Calculated properties

BLYP run on YMnO3 in P63cm finished: ΔHf = -2.83 eV atom⁻¹